Simulation summary

compound	symmetry	method	phonon-limited electrical resistivity at 300 K including spin-orbit coupling [micro-ohm cm]	conduction-electron mean free path at 300 K with spin-orbit effects included [nm]
Po2Te3	R-3m	phonons alone in PBEsol, at 300 K, with spin-orbit coupling	22.79	5.3